gaseous Te(iPr)Cl, name: chloro(isopropyl)tellurium by binary-encounter-Bethe (BEB) theory on G0W0 levels//ωB97X-D3(BJ) (remark: not checked against measurements) -> k$_{iz}$ (Maxwellian, T$_{e}$ = 2 eV) 8.9e-16 m³/s, k$_{iz}$ (Maxwellian, T$_{e}$ = 3 eV) 5.7e-15 m³/s, k$_{iz}$ (Maxwellian, T$_{e}$ = 5 eV) 3.1e-14 m³/s, k$_{iz}$ (Maxwellian, T$_{e}$ = 10 eV) 1.4e-13 m³/s
one Ag atom adsorbed on the Au(111) slab with an applied equibiaxial tensile strain of 1.5% by RPBE (remark: the same calculation in r2SCAN+rVV10 missed its lab check on metal adatoms) -> adatom adsorption energy E$_{ads}$ (gas-phase atom as zero, negative if bound) -1.691 eV
homogeneous gas reaction ScBr$_{3}$ + GeH$_{3}$ → ScBr$_{2}$ + GeH$_{3}$Br (abstraction route) by transition-state theory with Eckart tunneling on PBE0-D3(BJ)//ωB97X-D3(BJ) (remark: not checked against measurements; in ωB97M-V at 300 °C it's limited by the products' separation, so only an upper bound; a lower saddle may exist; overstated, as the saddle lies below the reactants) -> log10 of the bimolecular rate constant in cm³/(molecule·s) at 100 °C (high-pressure limit) -20.6, log10 of the bimolecular rate constant in cm³/(molecule·s) at 200 °C (high-pressure limit) -18.3, log10 of the bimolecular rate constant in cm³/(molecule·s) at 300 °C (high-pressure limit) -16.7, log10 of the bimolecular rate constant in cm³/(molecule·s) at 400 °C (high-pressure limit) -15.6
wet-etch step in which H$_{2}$O$_{2}$ cleaves the Ga-N bond of GaCl$_{2}$(H$_{2}$O)-NHGa(OH)$_{2}$(H$_{2}$O), a cluster representing GaN, in water without breaking its own O-O bond, 3 additional explicit water molecules, 1 M etchant, pathway in which the metal first binds the incoming group by ωB97M-V/SMD//B3LYP-D4 (remark: this method missed its lab check; the metal has fewer neighbors than in many solids, so may react far more easily than its film; the metal may hold too few waters; ωB97M-V's barriers on metals are below measured ones; forms with a further bridge, which can be much lower, were left out) -> free energy of activation ΔG$_{act}$ (25 °C, max. rise from reactants or any prior minimum) 69.9 kJ/mol, base-10 logarithm of the per-bond Eyring rate in s⁻¹ at 25 °C and an etchant concentration of 1 mol L⁻¹ 0.5
β-gallia, Sn$_\text{Ga}$–Zn$_\text{Ga}$ complex, most stable geometry for each charge state by DFT-HSE06 (remark: not checked against measurements) -> relaxation volume in charge state +1 with the Fermi level at the valence band maximum 9.8 Å^3, Ω$_{rel}$ for q = +1 with E$_{F}$ at the conduction-band minimum 17.2 Å^3
amorphous In-Zn-O with In:Zn = 1:5, O atom (neighbours Zn at 1.91 Å (which has 4 O), Zn at 1.92 Å (4 O), Zn at 2.10 Å (5 O), In at 2.18 Å (6 O)), quenched sample no. 4, free of defects, convolved with a 1 eV broadening function, energies calibrated on the observed peak of ZnO by r2SCAN with a full core hole (remark: such values missed their lab check; a learned potential made the glass) -> O K-edge onset energy (σ = 0.25 Mb) 532.06 eV, centroid energy of the O K-edge absorption spectrum between 528 and 548 eV 538.58 eV, energy of the 1st of 3 peaks in the oxygen K-edge X-ray absorption spectrum 534.5 eV, O K-edge XAS peak position (peak 2 of 3) 539.8 eV, oxygen K-edge NEXAFS peak position (3rd peak out of 3) 542.3 eV
bixbyite In2O3 in Ia-3, Bi on In's site, charge +1, spin 1/2, on the In site with 6 O at a mean 2.19 Å, about C2 symmetry, nucleus: O with 1 Bi at 2.17 Å and 3 In at 2.21 to 2.26 Å, 2.17 Å from the atom with the most spin, mean of 2 alike by PBEsol on HSE06 geometries -> Fermi contact hyperfine coupling a$_{iso}$ of ¹⁷O -48.3 MHz, A$_{dip}$(¹⁷O) (A∥ = A$_{iso}$ + 2A_dip) -18.7 MHz, e²qQ/h for ¹⁷O -2.85 MHz, spin density integrated over the atom's Voronoi cell 0.119 electrons
gas-phase reaction CH3CH2OH + SiCl(OSiH3)3 → HCl + Si(OSiH3)3(OCH2CH3), second reactant: a molecular model of a chloride; surface modeled: silica by ωB97M-V//ωB97X-D3(BJ) (remark: not checked against measurements) -> reaction Gibbs energy Δ$_{r}$G at 100 °C and 1 bar -8.3 kJ/mol, reaction Gibbs energy Δ$_{r}$G at 200 °C and 1 bar -4.6 kJ/mol, reaction Gibbs energy Δ$_{r}$G at 300 °C and 1 bar -0.9 kJ/mol, reaction Gibbs energy Δ$_{r}$G at 400 °C and 1 bar 2.7 kJ/mol
Si(100)-2×1 with the dangling bond of every dimer atom saturated by one H, etch step (*Si)2(*SiH)Si• + HBr(g) → (*Si)2(*SiH)SiBr + H(g) (the dangling bond taking Br from HBr), in-plane cell area of 1.18 nm² by HSE06-D3(BJ)//r2SCAN+rVV10 with a CCSD(T) cluster correction (remark: this method missed its lab check on barriers; semilocal DFT tends to lower or remove radicals' barriers) -> activation energy from the adsorbed state 0.61 eV, barrier height relative to the separated reactants 0.50 eV, reverse activation energy relative to the adsorbed products 0.24 eV, overall energy barrier (largest increase from any state to a subsequent one, including desorption) 0.61 eV
the aqueous cleavage of the Ge-O bond of Ge(OH)3-OSiH3 (a cluster model of SiGe's oxide) by HF2⁻, 2 further explicit waters, etchant at 1 mol/L, associative path by LC-ωPBE-D3(BJ)/SMD//B3LYP-D4 (remark: this method missed its lab check) -> free energy of activation ΔG$_{act}$ (25 °C, max. rise from reactants or any prior minimum) 43.2 kJ/mol, base-10 logarithm of the per-bond Eyring rate in s⁻¹ at 25 °C and an etchant concentration of 1 mol L⁻¹ 5.2
Zn2SnO4 (P4122) with Ti on 25% of the Sn sites (3.1×10²¹ cm⁻³), periodic array of neutral dopants, at the undoped r2SCAN lattice, no spin-orbit coupling by DFT-r2SCAN (remark: not checked against measurements) -> CB group velocity divided by that of the pristine host, corrected for supercell folding and taken at the level one electron per impurity atom would reach 0.91, unfolded conduction-band spectral weight at the Fermi level expected for one electron per dopant 80 %, relative Ti weight in conduction-band states at the one-electron-per-dopant filling level 9.2 %, wavefunction weight of the undoped conduction band on the replaced atom, at the nominal Fermi level for one electron per impurity atom 5.5 %
amorphous In-Ga-Zn oxide (In:Ga:Zn = 1:3:6), Zn atom (bonded to 5 O; to 4 O without the defect; 2.51 Å from the defect) at an O vacancy holding two H (charge +2; as one H on metal and a hydroxyl; the missing O was bonded to 2 Ga and 1 Zn; nearest metals Ga at 1.8 Å, Ga at 1.9 Å, Zn at 2.6 Å, Zn at 3.2 Å and Ga at 3.4 Å) by DFT-r2SCAN (remark: not checked against measurements; a learned potential made the glass; without the cell's charged background, about 0.2 eV higher per unit of positive charge; with the core hole its sign may differ) -> Zn 1s binding energy shift without final-state effects, relative to the Zn average in the defect-free film 0.05 eV, initial-state contribution to the Zn 1s binding energy shift, referenced to the same atom with no defect present 0.45 eV